DFT results

Formula	Space group	Theory	Elastic tensor component C44 [GPa]	Poisson's ratio (Hill)	vL (polycrystal) [km s⁻¹]	Transverse sound velocity vt of the polycrystalline aggregate [km s⁻¹]	θD from the mean sound velocity [K]
CdHg₂STe₂	No. 119	r2SCAN	14.83	0.373	2.992	1.348	142.4